{"formula": "clean (110) surface of tungsten", "case": "reaction Mo(cht)(CO)3 → Mo(cht)(CO)3* (between the inhibitors; Mo(cht)(CO)3 = tricarbonyl(cycloheptatriene)molybdenum) at a full inhibitor layer of 3-hexyne (bound by hexyne → C6H9* + ½ H2; 3.4 per nm²), less one molecule per cell,, 1.48 nm² supercell", "xc": "rev-vdW-DF2//r²SCAN+rVV10", "remark": "not checked against measurements; the top may be a constrained point on the way into the layer", "saddle-point energy relative to the isolated reactants [eV]": -0.01, "surface reaction barrier starting from the adsorbed state [eV]": 0.56}
{"formula": "gas-phase EI fragmentation CF3SH + e⁻ → [CF2SH]⁺ + F + 2e⁻", "case": "parent molecule: trifluoromethanethiol", "xc": "r²SCAN-D4//ωB97X-D3(BJ)", "remark": "not checked against measurements", "thermodynamic threshold energy at 0 K [eV]": 12.67}
{"formula": "clean (0001) surface of ruthenium", "case": "reaction Ti(NMe2)4 → Ti(NMe2)3* + NMe2* (Ti(NMe2)4 = tetrakis(dimethylamido)titanium) at a full inhibitor layer of aniline (bound by aniline → C6H6N* + ½ H2; 1.9 per nm²), in-plane cell area 1.57 nm², pressure of the gas 10 Pa", "xc": "transition-state theory on r²SCAN+rVV10", "remark": "not checked against measurements; from a constrained structure, not a true saddle; with estimated vibrations", "log10 A (s⁻¹), reaction from the adsorbed state, 250 °C": 8.1, "log10 of the forward rate constant from the adsorbed state (s⁻¹) at 250 °C": -3.2}
{"formula": "a shorted capacitor of wurtzite AlN (0001) between O-ended IrO2(101) electrodes", "case": "8 cation planes thick, rutile IrO2 strained to fit the film, single domain, polarized from bottom to top, with one N moved from the film's outermost layer into the electrode at the top interface, one per 50 Å², neutral cell, planes counted from the interface that the polarization points away from", "xc": "r²SCAN+rVV10", "remark": "not checked against measurements; an electrode reconstructed; the vacancy moved or changed its form; the defect is spread over several sites", "layer-resolved defect-induced band shift vs. EF (cation layer 7) [eV]": -0.38, "layer-resolved defect-induced band shift vs. EF (cation layer 8) [eV]": -0.20}
{"formula": "C2H5* → CH3* + CH2* on Mo(111)", "xc": "harmonic transition-state theory on r²SCAN+rVV10//rev-vdW-DF2", "remark": "the same calculation in rev-vdW-DF2 missed its lab check on barriers", "log10 of the forward rate coefficient in s⁻¹ at 200 °C": 1.3, "log10 of the forward rate coefficient in s⁻¹ at 300 °C": 3.4, "log10 of the forward rate coefficient in s⁻¹ at 400 °C": 4.8, "common logarithm of the rate constant of the back reaction in s⁻¹ per site, at 300 °C and unit coverages": 1.1}
{"formula": "indium monophosphide", "sg": "#216", "case": "perfect a/2⟨110⟩ edge dislocation with a ⟨110⟩ line on {001}, Burgers vector 1/2⟨110⟩, line along ⟨110⟩, glide plane (001), core structure: 5/7 ring, dipole array with cores 21 Å apart", "xc": "r2SCAN meta-GGA", "remark": "the same calculation in HSE06 missed its lab check; the crystal between the cell's cores is strongly sheared", "E_HOMO − E_VBM(bulk) over both dislocation cores, with bulk Eg = 1.03 eV [eV]": 0.37, "LUMO energy above the bulk valence-band edge, both cores considered, with a bulk bandgap of 1.03 eV [eV]": 0.61}
{"formula": "the aqueous cleavage of the Si-N bond of SiH2(NH2)-NHSiH3 (a cluster model of hydrogen-rich nitride or polysilazane) by H3PO4", "case": "3 further explicit waters, etchant at 1 mol/L, associative path", "xc": "LC-ωPBE-D3(BJ)/SMD//B3LYP-D4", "remark": "this method missed its lab check; probably overstates the barrier, as another protonated group would leave first; ωB97M-V's Si-N barriers are far below those from measured etch rates", "free energy of activation ΔG_act (25 °C, max. rise from reactants or any prior minimum) [kJ mol⁻¹]": 34.3, "log10(k_Eyring/s⁻¹) per bond at 25 °C with 1 mol/L etchant": 6.8}
{"formula": "reaction cyclo[CH2CHCHCHCHCH]* → C6H6* + H* on Rh(111) precovered with 7.9 CO per nm²", "case": "surface cell area 1.01 nm²", "xc": "harmonic transition-state theory on RPBE//rev-vdW-DF2", "log10 of the forward rate coefficient in s⁻¹ at 200 °C": 9.4, "log10 of the forward rate coefficient in s⁻¹ at 300 °C": 10.0, "log10 of the forward rate coefficient in s⁻¹ at 400 °C": 10.5, "common logarithm of the rate constant of the back reaction in s⁻¹ per site, at 300 °C and unit coverages": 4.7}